Calculated properties

* CaSb4Te7 (P-3m1), at a temperature of 300 K: r2SCAN+rVV10 median speed (heat carriers along the worst direction) 1.1 km/s, median lifetime (heat carriers along the worst direction) 46 ps